1. a-InGaZnO₄ (cooling rate 3 K/ps), O atom (bonded to 1 In and 2 Zn; 3.59 Å from the defect) at an O vacancy holding one H (charge +1; as H on metal; the missing O was bonded to 1 In, 1 Ga and 2 Zn; nearest metals Zn at 1.8 Å, In at 2.2 Å, Zn at 2.3 Å, Zn at 3.0 Å and Ga at 3.1 Å): r2SCAN (remark: such values missed their lab check; a learned potential made the glass) nuclear quadrupole coupling constant C_Q of ¹⁷O 3.30 MHz, η (EFG) 0.18